First-principles data

We ran DFT-r2SCAN on Y3NiPd2Al3 (space group P-6) and found that its atomic volume is 19.3 Å^3/atom.

When orthorhombic V₂TaNbO₈ (space group C222) is calculated with DFT-PBEsol, the atomic volume is 12.0 Å^3/atom.